lone HF molecule on pristine, unsupported monolayer InSe
functional: HSE06-D3(BJ) on r2SCAN+rVV10 geometries
remark: r2SCAN+rVV10 missed its lab check on the few such cases measured; bonds of the sheet break open; the molecule splits and forms again on the way; partly strain, at r2SCAN+rVV10's lattice constant
saddle-point energy for passage through the sheet, referenced to the gas phase: 1.60 eV
translocation barrier measured from the physisorption minimum: 1.77 eV

H diffusion along the Σ5 (001) twist grain boundary in bcc Mo
functional: r²SCAN
remark: this method missed its lab check
ΔE for moving the solute from its most stable bulk Mo site to the segregation site (negative = downhill): -0.91 eV

V_O + 2 H near the a-Al2O3/a-SiO2 interface, a-SiO2 side of interface 1, d = 0.5 Å
functional: r²SCAN
remark: one site in one model; this method missed its lab check
bond length O-H (q = +2): 0.988 Å
harmonic wavenumber of the O-H stretching vibration for charge state +2: 3283 cm⁻¹
anharmonically corrected O-H stretching frequency, q = +2: 2993 cm⁻¹
harmonic ω(O-D) at charge state +2: 2390 cm⁻¹
anharmonic O-D stretching frequency, charge state +2: 2237 cm⁻¹

monoclinic ZrO2, Ni on the Zr site, spin state with total moment 2 μB for defect charge +2 and 1 μB for defect charge +1, metastable form of the defect at charge +2
functional: DD-r2SCAN
remark: the same atoms are lower as another defect; from an extrapolated curve; such values missed their lab check
structural relaxation energy of the q = +2 state from the atomic positions of the q = +1 state: 1.03 eV
S (q = +2, from the q = +1 geometry): 26

initially bare monoclinic WO3(001), after replacing 3.7 O per nm² by 2 Br each, reaction O(surface) + 2 HBr(g) → 2 Br(surface) + H2O(g), 1.08 nm² cell
functional: HSE06//r2SCAN+rVV10
remark: not checked against measurements
mean ΔE_rxn from zero up to this coverage: -0.29 eV
average ΔE of reaction over the coverage range from 2.8 per nm² to the present coverage: -0.63 eV

HfO2 on Si(001), O atom (bonded to 3 Hf at 2.06 to 2.14 Å; 1.9 Å from the defect's centre; 6.9 Å into the amorphous HfO2 from the interface) at an O vacancy (charge +2; 6.6 Å into the amorphous HfO2 from the interface) in a stack
functional: r2SCAN ΔSCF on HSE06 geometries
remark: atoms' shifts narrowly missed their lab check; one small model of the interface; not converged with the cell's size
core-level shift (CLS) of O 1s from its mean binding energy inside the pristine (defect-free) amorphous HfO2: 0.54 eV

(101)-oriented α-cristobalite SiO2 with a single-silanol surface concentration of 4.9 × 10¹⁴ cm⁻², P atom (in C2H6O3P; bonded to 3 O, and to O of the surface) of the adsorbed product of the step O-H* + PO(OMe)3 → O-PO(OMe)2* + MeOH, areal coverage of 0.61 per square nanometer
functional: PBEsol ΔSCF on r2SCAN+rVV10 geometries
remark: its lab check passed, but had no case like this; the product may have lower forms
BE(P 2p3/2) relative to E_vac of the surface prior to adsorption (single-line experimental calibration): 139.92 eV

a bilayer of α-In2Se3-type In2S3 (fourfold side up) on α-In2Se3-type In2S3 (fourfold side down) sliding from AbBcA BaCcB to AbBcA CbAaC stacking, at +4% biaxial strain, sites lettered from the bottom, anions in capitals
functional: LDA
remark: not checked against measurements
shear domain wall energy (Frenkel-Kontorova model): 0.829 eV/nm
tensile DW energy (FK model): 1.467 eV/nm
tensile domain wall thickness in the FK model: 4.69 nm

Si2 Ti1 in Fddd, vanadium on the Si site
functional: r²SCAN
q_Bader(V): 0.52 e
V magnetic moment: 0 μB
defect relaxation volume: 3.1 Å3
shortest V-Ti interatomic distance: 2.56 Å
shortest V-Si interatomic distance: 2.57 Å

GaF3(01-12) with a single extra GaF3 formula unit, reaction Ga(C2H5)* + F* + C2H6(g) → Ga(C2H5)2* + HF(g) at the added Ga atom (originally bonded to 6 F), 2.01 nm² surface cell
functional: HSE06-D3(BJ)//r2SCAN+rVV10
remark: not checked against measurements
reaction energy for uptake of the ligand: 1.01 eV

gaseous SnFBr2, name: dibromofluorotin
functional: binary-encounter-Bethe (BEB) theory on G0W0 levels//ωB97X-D3(BJ)
remark: this method missed its lab check
maximum total electron-impact ionization cross section: 12.9 Å²

reaction Rh(MeCp)(chd)* → Rh(MeCp)* + chd* on Rh(211) precovered with 7.9 NH per nm², 1.78 nm² cell, chd: 1,3-cyclohexadiene
functional: harmonic transition-state theory on optB88-vdW//rev-vdW-DF2
remark: the same calculation in rev-vdW-DF2 missed its lab check on clean surfaces' barriers; DFT didn't follow the whole path; may be too fast, as any rise to the separated fragments isn't counted
log10 k_fwd (s⁻¹) at 200 °C: -3.3
log10 k_fwd (s⁻¹) at 300 °C: -0.3
log10 k_fwd (s⁻¹) at 400 °C: 1.7
log10 of the probability of reaction per impinging gas molecule at 300 °C, provided the layer does not block it: -7.7

gaseous TiCl4(CO), name: carbonyltetrachlorotitanium
functional: binary-encounter-Bethe (BEB) theory on G0W0 levels//ωB97X-D3(BJ)
remark: not checked against measurements
maximum total electron-impact ionization cross section: 19.5 Å²
E(σ_max) for electron-impact ionization: 74 eV

fluorinated monoclinic HfO2(-111) with 18.3 × 10¹⁴ F atoms/cm², one impact of a neutral 25 eV Br atom, 0° incidence, line of flight 1.14 Å from F located 1.0 Å above the top and 1.30 Å from Hf located 0.5 Å under the top, surface temperature 0 K, at the frame of greatest force on the projectile
functional: r²SCAN
remark: not checked against measurements; one trajectory, not a mean
potential energy change ΔE_pot from the resting slab and far-off projectile: 11.48 eV

gaseous GeH3(SH), name: (sulfanyl)germane
functional: binary-encounter-Bethe (BEB) theory on G0W0 levels//ωB97X-D3(BJ)
remark: this method missed its lab check
maximum total electron-impact ionization cross section: 9.17 Å²

amorphous Ga-Zn oxide (Ga:Zn = 5:1), Zn atom (bonded to 4 O; 3.24 Å from the defect) at interstitial H (charge -1; as a hydroxyl; nearest metals Ga at 2.5 Å, Ga at 2.8 Å, Ga at 2.8 Å, Ga at 2.8 Å and Zn at 3.2 Å)
functional: HSE06 on r2SCAN geometries
remark: such values missed their lab check; a learned potential made the glass; metals trap two of the electrons
⁶⁷Zn C_Q: 25.3 MHz

hydrogen transfer from adsorbed CH3CH2CH2CH3 to the Si-terminated TiSi(210) surface (b < c < a setting) to form adsorbed CH3CH2CH2CH2
functional: optB88-vdW//rev-vdW-DF2
remark: the same calculation in rev-vdW-DF2 missed its lab check
activation energy from the adsorbed reactant: 1.19 eV
transition-state energy relative to the gas-phase reactant: 0.62 eV

initially unpassivated ruthenium (10-10) surface with fluorine adsorbed to an areal density of 26.2 atoms/nm², reaction 1/2 F2(g) → F(surface), 0.92 nm² surface cell
functional: rev-vdW-DF2//r2SCAN+rVV10
remark: r2SCAN+rVV10 missed its lab check; a rebuilt layer, which a real surface needn't reach; its electronic state is in doubt; r2SCAN+rVV10's magnetism here may be an artefact
mean ΔE_rxn from zero up to this coverage: -2.42 eV
average ΔE of reaction over the coverage range from 17.4 per nm² to the present coverage: -1.76 eV

GaSb:Ca (F-43m, N_Ca = 5.5×10²⁰ cm⁻³, 3.12% of Ga sites), q = 0 dopants in a periodic supercell, undoped-host r2SCAN+rVV10 lattice parameters, 3m site symmetry, scalar-relativistic
functional: LAK on r2SCAN geometries
remark: not checked against measurements; another form is close in energy, and other methods may prefer it
doping-induced valence band edge shift (aligned at the host cores): 0.133 eV
retained spectral weight at the valence band maximum (VBM): 87 %
Ca contribution to the valence band maximum: 0.6 %
ΔE_CBM (doped minus undoped, host cores aligned): 0.074 eV
conduction-band-edge spectral weight after doping: 88 %
calcium character of the conduction band edge: 0.1 %

wurtzite ZnO(10-10) fluorinated to 11.9 F/nm², O atom (bonded to Ru; one of 3 alike) of intact adsorbed RuO4, areal coverage of 0.75 per square nanometer
functional: r2SCAN ΔSCF on r2SCAN+rVV10 geometries
remark: its lab check passed, but had no case like this; the surface is metastable, as it has a lower form
initial-state O 1s chemical shift referenced to the substrate signal: 1.95 eV

N diffusion along the coincidence interface of W(001) with TiN(001), 8:9 supercell match, relative rotation 45°, with the strain (-0.2% and -0.2%) applied to TiN
functional: GGA-PBEsol
remark: the same calculation in r2SCAN missed its lab check; an idealized interface; metastable, as the host can rebuild around the defect
ΔE_sub of N relative to the most stable N state there: 1.09 eV

4H-SiC, C-on-Si antisite defect next to a Si-on-C antisite defect, 4H polytype, charge +1, spin 1/2, on the hexagonal site of C and the quasi-cubic site of Si, about Cs symmetry, nucleus: Si with 3 C at 1.86 to 1.87 Å and 1 Si at 2.21 Å, 2.21 Å from the atom with the most spin
functional: PBEsol on HSE06 geometries
∫(ρ↑ − ρ↓) dV over the atom's Voronoi cell: 0.004 electrons

an O vacancy near the interface of SiO2 on Si0.5Ge0.5(001) strained to Si, 2.0 Å into the amorphous SiO2 from interface 1, total charge 0, reaction: Si-Si + HF → Si-F + H-Si
functional: HISS
remark: one path at one site in one model; an end point may not be fully relaxed; the climb out of an intermediate well exceeds this barrier; more than one step, with one saddle converged; not checked against measurements
forward barrier height: 1.19 eV

short-circuited metal-insulator-metal stack (metal: Nb(111), insulator: wurtzite Al0.67Sc0.33N(0001)), 8 cation planes thick, ordered alloy with zigzag chains of the rarer cation, bcc Nb strained to fit the film, abrupt single-domain model, planes counted from the interface that the polarization points away from
functional: r2SCAN+rVV10
remark: not checked against measurements; the electrode is strained by up to 5.3%
out-of-plane component of the cation–anion relative polar displacement for cation layer 7: 0.50 Å
out-of-plane component of the cation–anion relative polar displacement for cation layer 8: 0.52 Å